When Fe substituting for Mg in Mg2AgAlS4 [I-42m] (1 in 16) is calculated with HSE06, the computed max. energy gap near E_F is 3.283 eV, the computed E_LUMO − E_HOMO is 3.283 eV, the net spin magnetic moment per cell is 4 Bohr magnetons and the highest spin moment of any atom is 3.578 Bohr magnetons.